Simulation summary

[LDA] CaYO2Cl in C2/m, No. 12 (remark: doubtful): hole mass (harmonic mean over directions) = 1.583 m_e
[LDA+SOC] CdPSe2S in C2/m, No. 12, ultrathin sheet, 2-layer stack: hole mass (harmonic mean over directions) = 0.546 m_e
[r2SCAN] Ti2Pd2GaBi in I-42d, No. 122: hole mass (harmonic mean over directions) = 0.910 m_e
[r2SCAN] Mg4Te3S in Amm2, No. 38: hole mass (harmonic mean over directions) = 0.556 m_e
[mTASK] Cd2Zn4S2Te3Se in Cm: hole mass (harmonic mean over directions) = 0.313 m_e
[LDA] Ga2AlAs3 in P31m, No. 157: hole mass (harmonic mean over directions) = 0.123 m_e
[r²SCAN+D3(BJ)-ATM] Ca2V2O7 in C2/m, No. 12 (remark: doubtful): hole mass (harmonic mean over directions) = 3.618 m_e
[r2SCAN] Ba2Sr2SO3 in I4/mmm, No. 139 (remark: doubtful): hole mass (harmonic mean over directions) = 1.026 m_e